DFT results

Within DFT (PBE), NbReB₄ (P6̄m2, No. 187) is found to have a calculated bandgap of 0.0 eV.

rock-salt MgO (+1.6% (001) biaxial strain) was studied in HSE06@PBE, where its calculated bandgap equals 6.3 eV. In the lab, unstrained MgO (rocksalt, Fm-3m) shows a band gap of 7.5 eV (approximate value).

tausonite (SrTiO₃) (-2% (001) biaxial strain) was studied in DFT-LDA, where its calculated bandgap equals 1.8 eV. As measured, unstrained SrTiO3 (cubic perovskite, Pm-3m) has a band gap of 3.1 eV.

Hf₃Zr₃N₄O₆ (Cm, No. 8) was studied in TPSS, where its calculated bandgap equals 2.8 eV.